DFT results

tetragonal MnO₄Sn₂ (space group P4₂/mbc) by HSE06 (remark: not the ground state) -> average volume per atom 14.5 Å3/atom
rhombohedral CHf₂Te (space group R3̄m) by PBEsol+SOC -> density of states within about 0.2 eV of the Fermi energy 0.346 states/eV per atom, average vF 3.566 10⁵ m/s
tetragonal AgAlCd₂Te₄ (space group I4̄2m), -1.5% biaxial strain in the (001) plane by PBEsol -> average volume per atom 31.6 Å3/atom
tetragonal Ag₄F₅Li (space group I4/m) by HSE06 (remark: doubtful: this method may have relaxed the cell to another structure than the given one) -> E_form -1.43 eV per atom